Simulation summary

Crystal & Case & Method & Remark & Surface stress σ$_s$ parallel to the 6.46 Å side of the cell (+ tensile, − compressive) [N/m] & Surface stress τ transverse to the 6.46 Å unit-cell edge (τ > 0 tensile) [N/m] & Absolute shear surface stress along the 6.46 Å lattice vector [N/m] \\
\hline
wurtzite ZnO (10-10) slab model (space group P63mc, 6 cation layers, no substrate) & 2×1 slab, coverage of 5 H$_2$O per 34 Å² on each face & r2SCAN+rVV10 & not checked against measurements & -3.06 & -4.09 & 0.04 \\